DFT results

DFT-PBEsol gives orthorhombic ZnHg<sub>2</sub>PbS<sub>4</sub> [Pmm2, No. 25] (remark: doubtful) a m<sub>h</sub>* (harmonic average over directions) of 1.078 m_0.
OFR2 gives triclinic AgTeS [P1, No. 1] a m<sub>h</sub>* (harmonic average over directions) of 0.847 m_0.
AK13 predicts that triclinic Cd<sub>5</sub>ZnS<sub>4</sub>Te<sub>2</sub> [P1, No. 1] (remark: doubtful) has a m<sub>h</sub>* (harmonic average over directions) of 0.515 m_0.
r²SCAN+D3(BJ)-ATM predicts that Fr2AgBiBr3Cl3 [Fmm2, orthorhombic] has a m<sub>h</sub>* (harmonic average over directions) of 0.390 m_0 and a maximum zone-centre vibrational frequency of the computational cell of 242.9 cm-1.
SOGGA gives orthorhombic Al<sub>5</sub>P<sub>3</sub>O<sub>3</sub> [Pmm2, No. 25] a m<sub>h</sub>* (harmonic average over directions) of 0.399 m_0.
SCAN gives Al5As4Sb [I-4] a m<sub>h</sub>* (harmonic average over directions) of 0.248 m_0.
DFT (r2SCAN) gives cubic SnOsNbLi [F-43m, No. 216] a m<sub>h</sub>* (harmonic average over directions) of 0.479 m_0.
DFT (r2SCAN) gives monoclinic AlAgGeSe<sub>2</sub>S<sub>2</sub> [C2, No. 5] (remark: doubtful) a m<sub>h</sub>* (harmonic average over directions) of 1.185 m_0.
TM predicts that monoclinic Sr<sub>6</sub>As<sub>3</sub>ICl<sub>2</sub> [C2/m, No. 12] has a m<sub>h</sub>* (harmonic average over directions) of 0.638 m_0 and an E<sub>mix</sub> (ref. Sr<sub>2</sub>AsCl and Sr<sub>2</sub>AsI, both R-3m) of 16.44 meV/atom.
BLYP gives hexagonal LiKTe [P-6m2, No. 187] a m<sub>h</sub>* (harmonic average over directions) of 0.813 m_0.
DFT-PBEsol gives triclinic Tl<sub>2</sub>MgCaBr<sub>3</sub>Cl<sub>3</sub> [P1, No. 1] a m<sub>h</sub>* (harmonic average over directions) of 1.450 m_0, a Voigt–Reuss–Hill shear modulus of 10.82 GPa, an aggregate Young's modulus Y (VRH) of 28.56 GPa, a maximum zone-centre vibrational frequency of the computational cell of 294.2 cm-1, an E<sub>mix</sub> (ref. CaMgTl<sub>2</sub>Cl<sub>6</sub> and CaMgTl<sub>2</sub>Br<sub>6</sub>, both R-3) of -3.837 meV/atom and a Poisson's ratio (Hill) of 0.320.
WC predicts that LiNaSe2Zn [P3m1, #156] has a m<sub>h</sub>* (harmonic average over directions) of 0.443 m_0.
DFT (LDA) gives CsRbCl2 [P4/mmm] (remark: doubtful) a m<sub>h</sub>* (harmonic average over directions) of 1.157 m_0.
DFT-PBEsol gives monoclinic InNaRb<sub>2</sub>ICl<sub>3</sub> [Pm, No. 6] (remark: doubtful) a m<sub>h</sub>* (harmonic average over directions) of 2.065 m_0.
DFT-PBEsol predicts that orthorhombic SnGe<sub>2</sub>SiO<sub>8</sub> [Immm, No. 71] has a m<sub>h</sub>* (harmonic average over directions) of 1.318 m_0, a Voigt–Reuss–Hill shear modulus of 116.9 GPa, an aggregate Young's modulus Y (VRH) of 298.5 GPa, a Poisson's ratio (Hill) of 0.276 and a v<sub>L</sub> (polycrystal) of 7.963 km s⁻¹.
DFT (LDA) predicts that rhombohedral GaYCO [R-3m, No. 166] has a m<sub>h</sub>* (harmonic average over directions) of 0.295 m_0.